Computed values

compound  symmetry  functional  calculated band gap [eV]
orthorhombic KC2N2  Immm  HSE06+D3  1.27
monoclinic Hg5As2I4  Cc  r2SCAN+rVV10  1.06